We ran PET-OMat-S (machine-learned potential) on Ca4S3 (space group R-3m) and found that its lowest optical phonon frequency at Γ (imaginary shown as negative) is 77.18 cm-1.
When AlCo3S4 (space group #121) is calculated with PBEsol+DMFT, the maximum long-time d-shell magnetic moment in the paramagnetic phase is 2.015 Bohr magnetons and the largest equal-time local magnetic moment of any d shell is 2.167 Bohr magnetons.
We ran GGA-PBEsol on weberite-type NbGd3O7 (space group #20) (at 10 GPa) and found that its magnetic moment per atom is 1.9 μB per atom.
When InMoO4 (space group #65) is calculated with MS2, the hole effective mass mh* harmonically averaged over directions is 1.482 m0 and the maximum local spin moment is 0.904 Bohr magnetons.
When SnIn4S4 (space group #205) is calculated with HSEsol, the theoretical direct band gap is 1.980 eV and the hole effective mass mh* harmonically averaged over directions is 0.541 m0.
We ran HSE on InGa6Sb7 (space group R3) and found that its ρ is 5.528 g/cm^3, its mean nearest-neighbour (NN) spacing is 2.667 Å, its a is 11.59 Å, its lattice parameter c is 10.73 Å and its average Sb-site bond length (4 nearest neighbors) is 2.684 Å.
When NbNiGe2 (space group #129) (collinear AFM, moments changing sign from one (110) plane to the next) is calculated with GGA-PBEsol, the ρ is 8.463 g/cm^3 and the mean nearest-neighbour (NN) spacing is 2.506 Å.
When Cd5MgS5Se (space group #156) is calculated with rSCAN, the hole effective mass mh* harmonically averaged over directions is 0.457 m0.